At the DFT (r2SCAN) level, Na2PtO3 in Fddd (at 300 K) shows a frequency below which phonons contribute 50% of κL of 66 cm^-1 and a frequency below which phonons contribute 90% of κL of 165 cm^-1.
At the DFT (r2SCAN) level, tungsten digermanide (WGe2) in Pnma, #62 (temperature: 600 K) shows a frequency below which phonons contribute 50% of κL of 90 cm^-1 and a frequency below which phonons contribute 90% of κL of 172 cm^-1.
According to DFT (r2SCAN), titanium(IV) oxide(B) (temperature: 600 K) has a frequency below which phonons contribute 50% of κL of 82 cm^-1 and a frequency below which phonons contribute 90% of κL of 361 cm^-1.
At the DFT (r2SCAN) level, Be1 O4 Zn3 in Pmn21, #31 (temperature: 600 K) shows a frequency below which phonons contribute 50% of κL of 69 cm^-1 and a frequency below which phonons contribute 90% of κL of 148 cm^-1.
At the DFT (r2SCAN) level, LaV3O9 in P21/m (at 300 K) shows a frequency below which phonons contribute 50% of κL of 59 cm^-1 and a frequency below which phonons contribute 90% of κL of 378 cm^-1.
At the DFT (r2SCAN) level, O6 Pt2 Sr3 in C2/c, #15 (temperature: 300 K) shows a frequency below which phonons contribute 50% of κL of 58 cm^-1 and a frequency below which phonons contribute 90% of κL of 157 cm^-1.
According to DFT (r2SCAN), beta-MoSi2 in P6222 (at 300 K) has a frequency below which phonons contribute 50% of κL of 126 cm^-1 and a frequency below which phonons contribute 90% of κL of 271 cm^-1.
According to r2SCAN+U, RbUO3 in Pm-3m (at 600 K) has a frequency below which phonons contribute 50% of κL of 101 cm^-1 and a frequency below which phonons contribute 90% of κL of 318 cm^-1.